Co at the coincidence interface of Mo(110) with Ti(0001), most stable site, one solute atom per 1.05 nm², matched at 15:14 surface cells, rotated by 0.4°, Ti strained by 1.4% and -0.6% by r2SCAN (remark: an idealized interface, with no sites tried inside the Ti; the partner has distorted) → minimum Co-Ti distance from the solute 2.43 Å, minimum Co-Mo distance from the solute 2.63 Å, μ_Hirshfeld(Co solute) 1.04 μ_B, V_Voronoi of the Co solute 14.2 Å³